{"compound": "Np3AcCs2O12", "space_group": "No. 12", "method": "r²SCAN+U", "largest sphere-integrated spin magnetisation [Bohr magnetons]": 0.92, "splitting between spin-up and spin-down bands averaged over the top 1 eV of filled states [eV]": 0.013, "average spin splitting within 1 eV above the conduction band minimum [eV]": 0.013}
{"compound": "MnHfS3O12", "space_group": "No. 161", "method": "r²SCAN+U", "largest sphere-integrated spin magnetisation [Bohr magnetons]": 4.28, "splitting between spin-up and spin-down bands averaged over the top 1 eV of filled states [eV]": 0.001, "average spin splitting within 1 eV above the conduction band minimum [eV]": 0.003, "relative energy of the lowest-lying non-altermagnetic spin structure (lowest altermagnet taken as zero) [meV per magnetic atom]": 1.0}
{"compound": "Al3Ni4Mn", "space_group": "No. 166", "method": "r2SCAN", "largest sphere-integrated spin magnetisation [Bohr magnetons]": 3.63}
{"compound": "Rh5V2Si", "space_group": "No. 55", "method": "r2SCAN", "largest sphere-integrated spin magnetisation [Bohr magnetons]": 1.10, "relative energy of the lowest-lying non-altermagnetic spin structure (lowest altermagnet taken as zero) [meV per magnetic atom]": -68}
{"compound": "Pb2MnWO6 (lead manganese tungstate)", "space_group": "No. 225", "method": "r²SCAN+U", "largest sphere-integrated spin magnetisation [Bohr magnetons]": 4.19}
{"compound": "CuMg9O10", "space_group": "C2/m", "method": "r2SCAN", "largest sphere-integrated spin magnetisation [Bohr magnetons]": 0.68}
{"compound": "CrRb2F5", "space_group": "No. 62", "method": "r²SCAN+U", "largest sphere-integrated spin magnetisation [Bohr magnetons]": 2.37, "relative energy of the lowest-lying non-altermagnetic spin structure (lowest altermagnet taken as zero) [meV per magnetic atom]": -8.4}
{"compound": "Co6Nb4Ta3", "space_group": "No. 166", "method": "r2SCAN", "largest sphere-integrated spin magnetisation [Bohr magnetons]": 1.09, "relative energy of the lowest-lying non-altermagnetic spin structure (lowest altermagnet taken as zero) [meV per magnetic atom]": -17}
{"compound": "IrBiYO6", "space_group": "No. 163", "method": "r2SCAN", "largest sphere-integrated spin magnetisation [Bohr magnetons]": 1.05}
{"compound": "TaCrPdO6", "space_group": "No. 102", "method": "r²SCAN+U", "largest sphere-integrated spin magnetisation [Bohr magnetons]": 2.35, "relative energy of the lowest-lying non-altermagnetic spin structure (lowest altermagnet taken as zero) [meV per magnetic atom]": -4.4}
{"compound": "CoNa6Cl8", "space_group": "No. 166", "method": "r²SCAN+U", "largest sphere-integrated spin magnetisation [Bohr magnetons]": 2.70}
{"compound": "CrPSeS3", "space_group": "No. 12", "method": "r²SCAN+rVV10", "largest sphere-integrated spin magnetisation [Bohr magnetons]": 2.72}
{"compound": "CuCsIBr6", "space_group": "No. 1", "method": "r²SCAN+rVV10", "largest sphere-integrated spin magnetisation [Bohr magnetons]": 0.49}
{"compound": "Zn5CoZr6", "space_group": "No. 71", "method": "r2SCAN", "largest sphere-integrated spin magnetisation [Bohr magnetons]": 1.79}
{"compound": "PuScFrSe5", "space_group": "No. 63", "method": "r²SCAN+rVV10", "largest sphere-integrated spin magnetisation [Bohr magnetons]": 4.19}
{"compound": "CmHSe", "space_group": "No. 187", "method": "r2SCAN", "largest sphere-integrated spin magnetisation [Bohr magnetons]": 6.30}
{"compound": "NpCuO4", "space_group": "No. 14", "method": "r²SCAN+U", "largest sphere-integrated spin magnetisation [Bohr magnetons]": 0.97, "splitting between spin-up and spin-down bands averaged over the top 1 eV of filled states [eV]": 0.035, "average spin splitting within 1 eV above the conduction band minimum [eV]": 0.038, "relative energy of the lowest-lying non-altermagnetic spin structure (lowest altermagnet taken as zero) [meV per magnetic atom]": 1.3}
{"compound": "FeTh2Se5", "space_group": "C2/c", "method": "r2SCAN", "largest sphere-integrated spin magnetisation [Bohr magnetons]": 3.40, "splitting between spin-up and spin-down bands averaged over the top 1 eV of filled states [eV]": 0.057, "average spin splitting within 1 eV above the conduction band minimum [eV]": 0.040, "relative energy of the lowest-lying non-altermagnetic spin structure (lowest altermagnet taken as zero) [meV per magnetic atom]": 5.2}
{"compound": "TiIn2CsI6", "space_group": "No. 8", "method": "r²SCAN+U+rVV10", "largest sphere-integrated spin magnetisation [Bohr magnetons]": 0.95}
{"compound": "CrRh2Cu", "space_group": "Pmmm", "method": "r2SCAN", "largest sphere-integrated spin magnetisation [Bohr magnetons]": 2.58}
{"compound": "Mo2Fe2MgO8Cl2", "space_group": "No. 12", "method": "r²SCAN+U", "largest sphere-integrated spin magnetisation [Bohr magnetons]": 3.40}
{"compound": "CrAlPdO6", "space_group": "No. 102", "method": "r2SCAN", "largest sphere-integrated spin magnetisation [Bohr magnetons]": 1.15, "splitting between spin-up and spin-down bands averaged over the top 1 eV of filled states [eV]": 0.045, "average spin splitting within 1 eV above the conduction band minimum [eV]": 0.051, "relative energy of the lowest-lying non-altermagnetic spin structure (lowest altermagnet taken as zero) [meV per magnetic atom]": 0.9}
{"compound": "NpLa2K3S6", "space_group": "No. 12", "method": "r²SCAN+rVV10", "largest sphere-integrated spin magnetisation [Bohr magnetons]": 3.67}
{"compound": "CrInBr3", "space_group": "No. 14", "method": "r²SCAN+U+rVV10", "largest sphere-integrated spin magnetisation [Bohr magnetons]": 3.55, "relative energy of the lowest-lying non-altermagnetic spin structure (lowest altermagnet taken as zero) [meV per magnetic atom]": -2.0}